Tl2ZnBr4 (space group P21/m) was studied in HSE06, where its calculated bandgap energy equals 4.2 eV.

KBr2F (space group P4/mmm, #123) was studied in HSE06, where its calculated bandgap energy equals 2.5 eV.

Within HSE06, LaAsS3 (space group P2_1/m, #11) is found to have a calculated bandgap energy of 2.3 eV.

Bi12ZnO20 (space group I23) was studied in HSE06, where its calculated bandgap energy equals 0.0 eV. In experiments on it, the band gap is 2.69 eV.

Within HSE06, Ag7PSe6 (space group P213) is found to have a calculated bandgap energy of 1.4 eV.

Hf3CuBi (space group C2/m, #12) was studied in r²SCAN, where its calculated bandgap energy equals 0.0 eV.

Within HSE06, Co3Ta4Se12 (space group P-1, #2) is found to have a calculated bandgap energy of 0.4 eV.

Within r2SCAN+rVV10, Y4TeS2 (space group R-3m, #166) is found to have a calculated bandgap energy of 0.0 eV.

Sr2MnReO6 (space group P21/c) was studied in HSE06, where its calculated bandgap energy equals 0.9 eV.

Within HSE06, Cs2NaAuF6 (space group I4/mmm, #139) is found to have a calculated bandgap energy of 3.3 eV.

Within HSE06, Pb3Ga10GeO20 (space group C2/m) is found to have a calculated bandgap energy of 4.3 eV.

CoGeAs (space group P2_1/c, #14) was studied in HSE06, where its calculated bandgap energy equals 0.0 eV.